Crystal, Symmetry, System, Functional, Remark, Result
MgLuIn3Ga3, P-4m2, "neutral Mg-on-Lu antisite, 32-atom cell", PBE+D4, -, N(E) within ~0.4 eV of EF 0.428 states/eV per atom
Pt3Zr2S3Se7, P3m1, "arsenic substitutional on selenium (As_Se) (site 7 of 7), 14.3% As-doped", GFN1-xTB (tight binding), doubtful: it relaxed to a cell whose proportions differ from the given one's by over 8%, N(E) within ~0.4 eV of EF 0.531 states/eV per atom
Cu2BaPAs, I4mm, "antimony substitutional on arsenic (Sb_As), 1/5 substitution", optB88-vdW, -, N(E) within ~0.4 eV of EF 0.446 states/eV per atom
Hf4N3, I4/mmm, "bismuth substitutional on hafnium (Bi_Hf) (5-fold site), 12.5% Bi-doped", PBEsol, -, N(E) within ~0.4 eV of EF 0.481 states/eV per atom
NbTaC2, P4/mmm, "hafnium substitutional on niobium (Hf_Nb), 1/8 substitution", LAK, -, N(E) within ~0.4 eV of EF 0.321 states/eV per atom
InTi2N3, P-3m1, -, rVV10, -, N(E) within ~0.4 eV of EF 0.292 states/eV per atom
AlNi, R-3m, biaxially strained by +1.6% in the (0001) plane ({111} in cubic notation), PBEsol, -, N(E) within ~0.4 eV of EF 0.500 states/eV per atom
Ni3CoSi8, Cmmm, "germanium substitutional on silicon (Ge_Si) (next to 2 Co, 2 Ni and 6 Si), 6.25% Ge-doped", PBE, -, N(E) within ~0.4 eV of EF 0.221 states/eV per atom
Hf2Zr2CN3, I4/mmm, -, WC, -, N(E) within ~0.4 eV of EF 0.266 states/eV per atom
Al6Ni5Rh, P4/mmm, "silicon substitutional on aluminum (Si_Al) (site 1 of 3), 16.7% Si-doped", PBE, -, N(E) within ~0.4 eV of EF 0.379 states/eV per atom
Pt2GeSi, P2_1/m, -, PBE, -, N(E) within ~0.4 eV of EF 0.285 states/eV per atom
Au5Ca, F-43m, "neutral oxygen interstitial (O_i), calculated in a cell of 24 atoms", PBE+D4, -, N(E) within ~0.4 eV of EF 0.269 states/eV per atom
Al2Ni2ZrHf, P-62m, "neutral vacancy on the zirconium sublattice (V_Zr), calculated in a cell of 36 atoms", PBEsol, -, N(E) within ~0.4 eV of EF 0.590 states/eV per atom
Ta2Hf3S6Se4, P3m1, -, rev-vdW-DF2, -, N(E) within ~0.4 eV of EF 0.280 states/eV per atom
A15 Mo3Ga, Pm-3n, "Pb substituting for Ga, 1 in 8", LDA, -, N(E) within ~0.4 eV of EF 0.483 states/eV per atom
Sc6YN7, R-3m, "oxygen substitutional on nitrogen (O_N) (site 4 of 4), 14.3% O-doped", optB88-vdW, -, N(E) within ~0.4 eV of EF 0.143 states/eV per atom
BAlSb2, R3m, -, r2SCAN+SOC, -, N(E) within ~0.4 eV of EF 0.053 states/eV per atom
NbTa6C7, Immm, "hafnium substitutional on tantalum (Hf_Ta) (site 3 of 3), 16.7% Hf-doped", r2SCAN, -, N(E) within ~0.4 eV of EF 0.293 states/eV per atom
IrTe2, C2/m, "aluminum substitutional on iridium (Al_Ir), doped with 25% aluminum and biaxially strained by +0.75% in the (11-20) plane", PW91, -, N(E) within ~0.4 eV of EF 0.519 states/eV per atom
NiNbSi, F-43m, "manganese substitutional on niobium (Mn_Nb), 1/8 substitution", r2SCAN, doubtful, N(E) within ~0.4 eV of EF 0.579 states/eV per atom; near-EF spin polarization 8.95 %
Ti3C2F, P-4m2, "P substituting for C, 1 in 8", r2SCAN, -, N(E) within ~0.4 eV of EF 0.620 states/eV per atom
CSi3, P3m1, "arsenic substitutional on silicon (As_Si) (next to 1 C), 1/27 substitution", PBEsol, -, N(E) within ~0.4 eV of EF 0.250 states/eV per atom
WNbS4, P-6m2, -, GFN1-xTB (tight binding), -, N(E) within ~0.4 eV of EF 0.509 states/eV per atom
Al2NbTi3C2, P3m1, -, AM05, -, N(E) within ~0.4 eV of EF 0.383 states/eV per atom
MoTiS4, P-6m2, "arsenic substitutional on sulfur (As_S) (next to 3 Mo), 1/16 substitution", LDA, -, N(E) within ~0.4 eV of EF 0.403 states/eV per atom
Ba2N, R-3m, "neutral vacancy on the nitrogen sublattice (V_N), calculated in a cell of 36 atoms", PBEsol, -, N(E) within ~0.4 eV of EF 0.660 states/eV per atom
Sb2Te3, Immm, -, LDA, -, N(E) within ~0.4 eV of EF 0.579 states/eV per atom
Al6NbTi, C2/m, "neutral titanium-on-aluminum antisite defect (Ti_Al) (next to 8 Al, 3 Nb and 1 Ti), calculated in a cell of 24 atoms", PBEsol, -, N(E) within ~0.4 eV of EF 0.375 states/eV per atom
Al2Ti5C3 MAX phase, -, -, r2SCAN, -, N(E) within ~0.4 eV of EF 0.324 states/eV per atom
Ni2CoFeB2, Fmm2, -, PBEsol, -, N(E) within ~0.4 eV of EF 0.929 states/eV per atom; near-EF spin polarization -30.39 %; maximum spin magnetic moment on a single atom 1.743 μB; mixing energy relative to FeNiB and CoNiB in the Fmmm structure 9.053 meV atom⁻¹
Al3InSb3N, R3m, -, rev-vdW-DF2, -, N(E) within ~0.4 eV of EF 0.355 states/eV per atom; mixing energy relative to In4Sb3N and Al4Sb3N in the P-43m structure -9.584 meV atom⁻¹
Zr2HfN3, P-3m1, "tin substitutional on hafnium (Sn_Hf), 1/4 substitution", PBE, -, N(E) within ~0.4 eV of EF 0.323 states/eV per atom